First-principles data

crystal	functional	computed least direct gap [eV]	density [g/cm³]	energy above competing phases [meV/atom]	experimental value
B-phase vanadium dioxide	HSE06	1.76	4.07	-28	density = 4.05 g/cm³ (VO2(B))